According to HSE12s, the (112̄0) BiBr₆CsGe surface [P312, #149] (14.5 Å film) has an E_vac − E_VBM of 7.05 eV.